Q: What does r2SCAN+rVV10 give for the reaction Ta-O + NH3 → Ta-NH2 + H-O of one molecule with one Ta-O bond in amorphous Ta2O5 (at one 2.07 Å bond picked as typical, with the attacked Ta bonded to 6 O, and the leaving O to 3 Ta at angles of 106° and 106° to the bond, in the product) (remark: a learned potential made the glass; other bonds change too; the attacked bond doesn't fully break)?
A: The attacked-Ta Bader charge is 2.92 e, the net Bader charge on the departing O is -1.29 e, the QTAIM charge of the molecule's N atom is -1.45 e and the Bader charge of the transferred hydrogen is 0.64 e.